Computed values

PET-OMAD-S (machine-learned potential) run on TaPd2 [Immm] (remark: without LO-TO splitting) finished: ω_max(Γ) = 205 cm-1
r2SCAN+D3(BJ) run on TiSSe [P6_3mc] finished: frequency of the lowest Γ-point optical mode (negative values denote imaginary frequencies) = 26.52 cm-1
r2SCAN meta-GGA run on Ti10CdIn [C2/m], -3% [100] uniaxial strain, lateral dimensions fixed finished: frequency of the lowest Γ-point optical mode (negative values denote imaginary frequencies) = 81.57 cm-1
r2SCAN+D3(BJ) run on LuHBr2 [P6_3/mmc] finished: calculated density = 6.652 g/cm3, mean nearest-neighbour distance = 2.502 Å, a = 3.715 Å, lattice parameter c = 14.02 Å, ⟨d⟩ from the Lu site to its 3 NNs = 2.145 Å